First-principles data

fluorite-type Al<sub>2</sub>Pt was studied in DFT (r2SCAN), where its mean on-site force constant Φ<sub>ii</sub> of Pt equals 167 N/m and its mean on-site force constant Φ<sub>ii</sub> of Al equals 113 N/m.
As<sub>3</sub>Cu<sub>2</sub>PSi<sub>2</sub> in C2, No. 5 (at 300 K) was studied in DFT (r2SCAN) (remark: metallic, and in good metals electrons carry most of the heat; the lattice part leaves out scattering by electrons, so may be too high), where its lattice thermal conductivity equals 10 W/mK, its lattice thermal conductivity without isotope scattering equals 10 W/mK, its lattice thermal conductivity including grain-boundary scattering (100 nm grains) equals 5.1 W/mK, its thermal diffusivity α (lattice only) equals 5.3 mm²/s, its constant-volume heat capacity equals 1.89 MJ/(m³ K) and its specific-heat-weighted anharmonic phonon linewidth in percent of frequency equals 0.96.
CuMg(SeO4)2 in P21/c (at 600 K) was studied in DFT (r2SCAN), where its phonon thermal conductivity along the a axis equals 2.2 W/mK, its κ<sub>ph</sub> ∥ b equals 2.4 W/mK and its κ<sub>L</sub> along c equals 2.5 W/mK.
Within r2SCAN+U+rVV10, Br<sub>5</sub>Cs<sub>3</sub>Fe in I4/mcm, No. 140 is found to have an average frequency weighted by the Cs partial VDOS of 54 cm-1, an average frequency weighted by the Fe partial VDOS of 172 cm-1 and an average frequency weighted by the Br partial VDOS of 82 cm-1.
Within r2SCAN+U, La<sub>5</sub>O<sub>12</sub>V<sub>2</sub> in C2, No. 5 is found to have a La root mean square displacement (1D RMSD) at 298 K of 0.071 Å, a V root mean square displacement (1D RMSD) at 298 K of 0.074 Å and an O root mean square displacement (1D RMSD) at 298 K of 0.089 Å.
Within DFT (r2SCAN), CdMg<sub>14</sub>O<sub>16</sub>Zn in Pmmm, No. 47 (at 600 K) is found to have a lattice thermal conductivity of 8.0 W/mK, a lattice thermal conductivity without isotope scattering of 8.1 W/mK, a lattice thermal conductivity including grain-boundary scattering (100 nm grains) of 4.9 W/mK, a thermal diffusivity α (lattice only) of 2.0 mm²/s, a constant-volume heat capacity of 4.00 MJ/(m³ K) and a specific-heat-weighted anharmonic phonon linewidth in percent of frequency of 3.4.
AlBBaF<sub>2</sub>O<sub>3</sub> in P-62c, No. 190 was studied in DFT (r2SCAN), where its electronic part of the relative permittivity (ε<sub>el</sub>) equals 2.67, its ionic dielectric constant equals 6.24, its refractive index (RI) equals 1.63, its refractive index anisotropy (Δn) equals 0.038, its below-gap reflectance equals 0.058 and its α<sub>e</sub> equals 8.27 Å³ per formula unit.
Ca<sub>5</sub>Ge<sub>2</sub>N<sub>6</sub> in C2/c, No. 15 was studied in DFT (r2SCAN), where its band center of the strongest IR absorption equals 688 cm-1, its band strength A of the most intense IR absorption equals 1736 km/mol, its total IR intensity equals 12840 km/mol and its ω<sub>LO</sub>,max equals 811 cm-1.
CB electrons in AlRhRuTi in F-43m, No. 216 was studied in HSE06 + spin-orbit coupling, where its maximum power factor per unit relaxation time (PF/τ) at 300 K equals 44 ×10¹⁰ W/(m K² s), its maximum power factor per unit relaxation time (PF/τ) at 600 K equals 83 ×10¹⁰ W/(m K² s) and its maximum power factor per unit relaxation time (PF/τ) at 900 K equals 110 ×10¹⁰ W/(m K² s).
6H-perovskite Ba<sub>3</sub>Ir<sub>2</sub>O<sub>9</sub>Ti was studied in DFT (r2SCAN), where its Ba root mean square displacement (1D RMSD) at 0 K equals 0.036 Å, its Ti root mean square displacement (1D RMSD) at 0 K equals 0.040 Å, its Ir root mean square displacement (1D RMSD) at 0 K equals 0.025 Å and its O root mean square displacement (1D RMSD) at 0 K equals 0.057 Å.
CB electrons in double perovskite Ba<sub>2</sub>O<sub>6</sub>SbY was studied in HSE06 + spin-orbit coupling, where its Seebeck coefficient at 300 K and a carrier concentration of 1e+18 cm⁻³ equals -375 uV/K, its Seebeck coefficient at 300 K and a carrier concentration of 1e+19 cm⁻³ equals -188 uV/K, its Seebeck coefficient at 300 K and a carrier concentration of 1e+20 cm⁻³ equals -58 uV/K and its Seebeck coefficient at 300 K and a carrier concentration of 1e+21 cm⁻³ equals -37 uV/K.
NaNbS<sub>2</sub> in P6<sub>3</sub>/mmc, No. 194 was studied in DFT (r2SCAN), where its E<sub>hull</sub> equals 0.0 meV atom⁻¹, its E<sub>coh</sub> per atom equals 4.79 eV atom⁻¹ and its mass density equals 4.18 g cm⁻³.
Within HSE06 + spin-orbit coupling, holes in Li<sub>2</sub>O<sub>7</sub>W<sub>2</sub> in P-1, No. 2 (remark: The holes are so heavy that they may hop rather than move in bands, which the calculation assumes) is found to have a Seebeck coefficient at 600 K and a carrier concentration of 1e+18 cm⁻³ of 802 uV/K, a Seebeck coefficient at 600 K and a carrier concentration of 1e+19 cm⁻³ of 604 uV/K, a Seebeck coefficient at 600 K and a carrier concentration of 1e+20 cm⁻³ of 405 uV/K and a Seebeck coefficient at 600 K and a carrier concentration of 1e+21 cm⁻³ of 207 uV/K.
CB electrons in Sb<sub>2</sub>Se<sub>3</sub> in C2/m, No. 12 was studied in HSE06 + spin-orbit coupling, where its maximum power factor per unit relaxation time (PF/τ) at 300 K equals 14 ×10¹⁰ W/(m K² s), its maximum power factor per unit relaxation time (PF/τ) at 600 K equals 33 ×10¹⁰ W/(m K² s) and its maximum power factor per unit relaxation time (PF/τ) at 900 K equals 49 ×10¹⁰ W/(m K² s).
CB electrons in Hf<sub>3</sub>N<sub>4</sub> in C2/m, No. 12 was studied in r2SCAN + spin-orbit coupling, where its Seebeck coefficient at 300 K and a carrier concentration of 1e+18 cm⁻³ equals -509 uV/K, its Seebeck coefficient at 300 K and a carrier concentration of 1e+19 cm⁻³ equals -312 uV/K, its Seebeck coefficient at 300 K and a carrier concentration of 1e+20 cm⁻³ equals -130 uV/K and its Seebeck coefficient at 300 K and a carrier concentration of 1e+21 cm⁻³ equals -27 uV/K.
Within r2SCAN + spin-orbit coupling, holes in AsPd<sub>2</sub> in Cmc2<sub>1</sub>, No. 36 (remark: The undoped crystal's own electrons and holes change the coefficient by 10 μV/K or more up to 10²¹ per cm³ at 300 K, up to 10²¹ at 600 K and up to 10²¹ at 900 K, and the second set's often at heavier doping and lower temperature too. Those values, of which some even have their sign reversed, hang on the overlap, and on giving electrons and holes the same relaxation time. r2SCAN can close a real gap. HSE06 gives these bands no gap) is found to have a maximum power factor per unit relaxation time (PF/τ) at 600 K of 0.097 ×10¹⁰ W/(m K² s) and a maximum power factor per unit relaxation time (PF/τ) at 900 K of 0.70 ×10¹⁰ W/(m K² s).
MgSc<sub>2</sub>Se<sub>4</sub> spinel was studied in DFT (r2SCAN), where its static dielectric constant ε<sub>0</sub> equals 14.6.
KLuS<sub>2</sub> in R-3m, No. 166 was studied in DFT (r2SCAN), where its electronic part of the relative permittivity (ε<sub>el</sub>) equals 4.53, its ionic dielectric constant equals 6.41, its refractive index (RI) equals 2.13, its refractive index anisotropy (Δn) equals 0.257, its below-gap reflectance equals 0.130 and its α<sub>e</sub> equals 12.8 Å³ per formula unit.
CuO<sub>7</sub>P<sub>2</sub>Zn in P-1, No. 2 (at 600 K) was studied in DFT (r2SCAN), where its phonon thermal conductivity along the a axis equals 2.9 W/mK, its κ<sub>ph</sub> ∥ b equals 3.0 W/mK and its κ<sub>L</sub> along c equals 1.8 W/mK.
Within r2SCAN+rVV10, LaSeCl in Pnma (at 600 K) is found to have a median phonon MFP for thermal transport of 7.1 nm, a thermal-conductivity-weighted median phonon group velocity of 2.2 km s⁻¹ and a median heat-carrier lifetime of 3.0 ps.
MnO<sub>8</sub>Pt<sub>3</sub> in R-3m, No. 166 (at 600 K) was studied in r2SCAN+rVV10, where its median phonon group velocity (heat-carrying modes, κ<sub>max</sub> direction) equals 2.9 km s⁻¹ and its κ-weighted median phonon lifetime for transport along the most conductive direction equals 17 ps.
Holes in FO<sub>3</sub>PSr in P2<sub>1</sub>/c, No. 14 was studied in HSE06 + spin-orbit coupling (remark: The holes are so heavy that they may hop rather than move in bands, which the calculation assumes), where its Seebeck coefficient at 900 K and a carrier concentration of 1e+18 cm⁻³ equals 854 uV/K, its Seebeck coefficient at 900 K and a carrier concentration of 1e+19 cm⁻³ equals 656 uV/K, its Seebeck coefficient at 900 K and a carrier concentration of 1e+20 cm⁻³ equals 458 uV/K and its Seebeck coefficient at 900 K and a carrier concentration of 1e+21 cm⁻³ equals 259 uV/K.
Within HSE06 + spin-orbit coupling, CB electrons in CaF<sub>6</sub>MgSr in P-31c, No. 163 is found to have a Seebeck coefficient at 900 K and a carrier concentration of 1e+18 cm⁻³ of -562 uV/K, a Seebeck coefficient at 900 K and a carrier concentration of 1e+19 cm⁻³ of -365 uV/K and a Seebeck coefficient at 900 K and a carrier concentration of 1e+20 cm⁻³ of -181 uV/K.
Within r2SCAN+rVV10, ZnTe in P6422 is found to have an average frequency weighted by the Zn partial VDOS of 127 cm-1 and an average frequency weighted by the Te partial VDOS of 113 cm-1.